Ni3PdMn3Fe7 (P4mm, tetragonal)
functional: DFT (PBEsol)
remark: doubtful
lowest optical phonon at the zone centre (negative if imaginary): 53.64 cm⁻¹

Cs2U2O7 (caesium diuranate) (C2/m, monoclinic), biaxially strained by +2.25% in the (001) plane
functional: DFT (r2SCAN)
static dielectric constant: 16